Calculated properties

crystal, symmetry, case, functional, electron effective mass [m0]
zinc blende AsB, -, (111)-plane biaxial strain: -2.4%, PBEsol, 0.31
cristobalite-type BO4P, I-4, at a pressure of 3 GPa, PBE+D3(BJ), 0.64